With GGA-PBEsol, we obtain for Vac_V⁰ (8-fold site) in Ni1 V8 in I4/mmm (27 atoms per supercell) a density of states within about 0.4 eV of the Fermi energy of 1.256 states/eV per atom.

Calculations on Hf1 Pt2 S8 Zr1 in P2/m with DFT-LDA yield a calculated electronic band gap of 0.62 eV.

With HSE06 hybrid DFT, we obtain for the Pb3 S2 Se3 Sn2 (112̄0) surface in R3m (6.3 Å thick film) (remark: doubtful: the cells may differ in a second way, such as a distortion that only some of them made, so their differences needn't come from the stated change) a surface energy γ of 0.37 J/m2.

Calculations on Ba4 Pd2 Pt1 in I4̄2d with BEEF-vdW yield a density of states within about 0.4 eV of the Fermi energy of 0.551 states/eV per atom.

With PET-OMAD-S (machine-learned potential), we obtain for Pd1 Pt3 W2 in Pmm2 a bulk modulus of 290 GPa.

With PET-OMat-S (machine-learned potential), we obtain for Bi2 Fe1 Hf1 O6 in P2₁/c a V/N of 13.5 Å^3/atom.

With SevenNet-l3i5 (machine-learned potential), we obtain for the (100) surface of La2OSe2 in Cmc21 (8.3 Å film) a surface energy γ of 0.74 J/m2.

With PET-OMAD-S (machine-learned potential), we obtain for Y_Sn⁰ in P1 Sn1 Te2 Y4 in P2/m (32-atom supercell, referenced to the pure elements) a formation energy E_f of 4.26 eV.

Calculations on the Ge1 La1 N1 Pd1 (100) surface in P4/nmm (7.9 Å thick film) with vdW-DF-cx yield a work function of 2.66 eV.

Calculations on Ta_Fe (next to 8 Fe) in D03 Fe₃Al (1 out of 24) with PBEsol+DMFT yield a maximum dynamically screened moment of a d shell in the paramagnetic state of 2.321 μB and a largest instantaneous d-shell moment m_inst of 2.615 μB.

With GGA-PBEsol, we obtain for the Pb3 S3 Se1 Sn1 (112̄0) surface in R3m (10.4 Å thick film) (remark: doubtful: the cell's symmetry or starting geometry may have kept it from a lower structure) an electron affinity (EA) of 3.86 eV.

Calculations on a sheet of Hf2TiSe4Te2 in Cm (2 layers) with r²SCAN+D3(BJ) (remark: doubtful) yield a work function of 5.11 eV.

Calculations on a sheet of HfS2Cl2 in C2/m (1 layer) with HSE06+D3 yield a calculated electronic band gap of 2.84 eV.

With BEEF-vdW, we obtain for the (101) surface of FrCdP in P4/nmm (8.0 Å film) an electron affinity (EA) of 3.55 eV.

Calculations on F6 Na1 Rb2 Ru1 in Fm3̄m with r²SCAN+D3(BJ) yield a density of states within about 0.2 eV of the Fermi energy of 0.799 states/eV per atom, a degree of spin polarisation around EF of -100 % and a maximum site-projected spin moment of 0.702 μB.

With r2SCAN meta-GGA, we obtain for Mn in P63/mmc a density of states within about 0.4 eV of the Fermi energy of 1.280 states/eV per atom.

With HISS, we obtain for the Nb1 Pd1 Zr2 (110) surface in P4/mmm (9.5 Å thick film) a work function of 4.00 eV.

With GGA-PBEsol, we obtain for the Co1 Ir2 Sc3 (010) surface in Cmmm (20.1 Å thick film) a magnetic moment per atom of 0.04 μB per atom.

With HSE12, we obtain for Co4 Ga3 Ge1 in P4/mmm a density of states within about 0.2 eV of the Fermi energy of 0.302 states/eV per atom, a degree of spin polarisation around EF of -32.18 % and a maximum site-projected spin moment of 1.318 μB.

With GGA-PBEsol, we obtain for the Pt4 Ru5 (001) surface in I4/mmm (5.7 Å thick film) a surface energy γ of 3.01 J/m2.

Calculations on Al_Sb⁰ (next to 2 Al and 2 In) in Al1 In3 Sb4 in C2 (48-atom supercell, referenced to the pure elements) with PET-OMat-S (machine-learned potential) yield a formation energy E_f of 1.66 eV.

With GGA-PBEsol, we obtain for the Cr2 Sb1 Te6 (112̄0) surface in P3̄1m (10.5 Å thick film) (remark: not the ground state) a density of states within about 0.2 eV of the Fermi energy of 0.605 states/eV per atom, a degree of spin polarisation around EF of 27.20 % and a maximum site-projected spin moment of 2.663 μB.

Calculations on Se_O (site 2 of 2) in Mg1 O6 Ta2 in P4₂/mnm (1 out of 24) with HSE06 hybrid DFT yield an a of 4.787 Å, a unit-cell parameter c of 9.299 Å, a mean dopant-site bond length (CN = 3) of 2.461 Å and a change in average atomic volume of 3.970 %.

Calculations on the (001) surface of NbV2Ga2 in C2/m (4.8 Å film) with r2SCAN meta-GGA yield a mean nearest-neighbour distance of 2.611 Å, a slab thickness d between the centres of the outermost atoms of 3.652 Å and a min. internuclear distance of 2.604 Å.

With r2SCAN meta-GGA, we obtain for Ca6HfSe5S3 in Fmm2 a transverse sound velocity vt of the polycrystalline aggregate of 2.946 km s⁻¹ and an elastic Debye temperature θD of 327.0 K.

Calculations on Caᵢ⁰ in Ca2 Hf1 P3 Pt7 in I4̄m2 (26 atoms per supercell) with GGA-PBEsol yield a density of states within about 0.4 eV of the Fermi energy of 0.356 states/eV per atom.

Calculations on D022 NbAl₃ with OFR2 yield a density of states within about 0.4 eV of the Fermi energy of 0.167 states/eV per atom.

Calculations on the B1 Ga3 N2 P2 (112̄0) surface in P3m1 (8.3 Å thick film) with PET-OMat-S (machine-learned potential) yield a surface energy γ of 0.40 J/m2.

Calculations on Ir3Co4 in P-1 with GGA-PBEsol yield a density of states within about 0.4 eV of the Fermi energy of 1.368 states/eV per atom, a degree of spin polarisation around EF of -6.09 %, a GH of 176.8 GPa, an isotropic Young's modulus in the Voigt–Reuss–Hill (VRH) scheme of 442.3 GPa, a maximum site-projected spin moment of 1.443 μB and a Poisson's ratio (Voigt–Reuss–Hill average) of 0.251.

With HSE12, we obtain for Si_Ga (8-fold site) in Co4 Ga3 Mg1 in R3̄m (1 out of 12) a density of states within about 0.4 eV of the Fermi energy of 0.132 states/eV per atom.

Calculations on Ag1 Cs1 F6 Rb1 Sc1 in R3 with r2SCAN meta-GGA (remark: doubtful) yield a directionally averaged hole effective mass (harmonic mean) of 2.708 mₑ.

Calculations on the Sc3 Y4 (101) surface in I4/mmm (10.2 Å thick film) with vdW-DF yield a work function of 2.37 eV.